Within r²SCAN+rVV10, a free-standing (001) film of 4 cation layers cut from polar orthorhombic (Pca21) ZrO2 (polar axis c, 1×2 cell, with 1 × (O²⁻ added on the positive face and O²⁻ taken off on the negative face) per 53 Å² cell) (remark: not checked against measurements; it may have no barrier to the lower form; only metastable) is found to have an energy above the lowest structure found for this film of 157 meV per cation.